{"compound": "MgZn4S4Se", "space_group": "Imm2", "system": "(100) surface, 3.9 Å film", "method": "hybrid DFT (HSE06)", "ionization potential [eV]": 6.6}
{"compound": "RhPCl₂", "system": "substitutional arsenic on the phosphorus site in a sheet, 1 in every 9 substituted", "method": "hybrid DFT (HSE06)", "remark": "doubtful", "ionization potential [eV]": 7.7}
{"compound": "ZnTiO3", "space_group": "Cmc21", "system": "(010) surface, 13.7 Å film", "method": "DFT (PBEsol)", "ionization potential [eV]": 6.4}
{"compound": "PbO(100) slab", "space_group": "P2₁2₁2₁", "system": "7.9-Å-thick slab", "method": "GAM", "ionization potential [eV]": 4.4}
{"compound": "CsRbIn₂O₂(010) slab", "space_group": "Cm", "system": "3.6-Å-thick slab", "method": "hybrid DFT (HSE06)", "remark": "doubtful: the cells may differ in a second way, such as a distortion that only some of them made, so their differences needn't come from the stated change", "ionization potential [eV]": 3.5}
{"compound": "ordered Rb₂Se₀.₅Te₀.₅(112̄0) slab", "space_group": "R3̄m", "system": "11.6-Å-thick slab", "method": "TM", "ionization potential [eV]": 3.4}
{"compound": "orthorhombic SiAs₂", "space_group": "Pbam", "system": "isolated sheet, 1-layer slab", "method": "TASK", "ionization potential [eV]": 5.5}
{"compound": "KCdSbCl₆(112̄0) slab", "space_group": "P312", "system": "6.8-Å-thick slab", "method": "DFT (PBEsol)", "ionization potential [eV]": 7.2}
{"compound": "Ba₂CN₂I₂(010) slab", "space_group": "C2/m", "system": "9.5-Å-thick slab", "method": "DFT (PBEsol)", "ionization potential [eV]": 4.9}
{"compound": "Sr₂Au₂PAs(112̄0) slab", "space_group": "P6̄m2", "system": "8.8-Å-thick slab", "method": "DFT (PBEsol)", "ionization potential [eV]": 3.7}
{"compound": "GaAlSe₃", "system": "neutral aluminum on the gallium site in a sheet, 30-atom simulation cell", "method": "GAM", "remark": "doubtful", "ionization potential [eV]": 6.1}
{"compound": "IrBiTe", "space_group": "P213", "system": "(001) surface, 13.0 Å film", "method": "TASK", "ionization potential [eV]": 4.5}
{"compound": "ordered Cd₀.₅Zn₀.₅Te(110) slab", "space_group": "Pmc2₁", "system": "11.5-Å-thick slab", "method": "DFT (r2SCAN)", "ionization potential [eV]": 5.5}
{"compound": "InGaTe₃(010) slab", "space_group": "Cc", "system": "19.2-Å-thick slab", "method": "HSE12s", "ionization potential [eV]": 5.8}
{"compound": "W₂Mo₃S₉Se", "system": "neutral sulfur monovacancy (site 8 of 9) in a sheet, 30-atom simulation cell", "method": "DFT (r2SCAN)", "remark": "doubtful", "ionization potential [eV]": 5.7}
{"compound": "RuSe₂", "space_group": "C2/m", "system": "isolated sheet, 2 ML", "method": "rVV10", "ionization potential [eV]": 5.2}
{"compound": "Ta₂W₂MoS₁₀", "system": "isolated sheet", "method": "hybrid DFT (HSE06)", "ionization potential [eV]": 6.1}
{"compound": "SnZrBr₆", "space_group": "C2/m", "system": "isolated sheet, 2 ML", "method": "DFT-LDA", "ionization potential [eV]": 6.5}
{"compound": "GeSb₂Se₄", "space_group": "R3m", "system": "isolated sheet, 1-layer slab", "method": "HSE03", "remark": "doubtful", "ionization potential [eV]": 5.8}
{"compound": "Tl2MnGeCl6", "space_group": "R-3", "system": "(10-10) surface, 8.3 Å film", "method": "DFT-LDA", "remark": "not the ground state", "ionization potential [eV]": 5.8}
{"compound": "Sr₂SeBr₂", "system": "isolated sheet", "method": "hybrid DFT (HSE06)", "ionization potential [eV]": 7.3}
{"compound": "Cu₂SnCl₆", "space_group": "R3̄", "system": "isolated sheet, 1-layer slab", "method": "rVV10", "ionization potential [eV]": 6.2}
{"compound": "CsVMo₂O₈(101̄0) slab", "space_group": "P3̄m1", "system": "4.9-Å-thick slab", "method": "DFT-LDA", "ionization potential [eV]": 5.5}
{"compound": "Ga₄N₃P(112̄0) slab", "space_group": "R3m", "system": "5.0-Å-thick slab", "method": "r²SCAN+SOC", "ionization potential [eV]": 5.3}
{"compound": "In2Ga3P2Sb3", "space_group": "Cm", "system": "(010) surface, 4.2 Å film", "method": "PBEsol+D3(BJ)", "ionization potential [eV]": 5.0}
{"compound": "half-Heusler NaCdAs(110) slab", "system": "18.4-Å-thick slab", "method": "HISS", "ionization potential [eV]": 4.1}
{"compound": "InS", "space_group": "R3̄m", "system": "isolated sheet, 3 ML", "method": "r²SCAN+D3(BJ)", "ionization potential [eV]": 6.2}
{"compound": "CdMn₂Br₆", "system": "substitutional selenium on the bromine site in a sheet, 1 in every 24 substituted", "method": "DFT (PBEsol)", "ionization potential [eV]": 5.5}
{"compound": "TlCl₂Br", "space_group": "Cm", "system": "isolated sheet, 2 ML", "method": "vdW-DF-cx", "remark": "doubtful", "ionization potential [eV]": 7.1}
{"compound": "Mg₂AgInSe₄(010) slab", "space_group": "Cm", "system": "8.5-Å-thick slab", "method": "HISS", "ionization potential [eV]": 6.5}
{"compound": "SrV₂O₆(001) slab", "space_group": "C2/c", "system": "11.2-Å-thick slab", "method": "DFT (r2SCAN)", "ionization potential [eV]": 6.9}
{"compound": "Cu₂ZnCl₄(101) slab", "space_group": "I4̄2m", "system": "14.2-Å-thick slab", "method": "DFT (PBEsol)", "ionization potential [eV]": 5.7}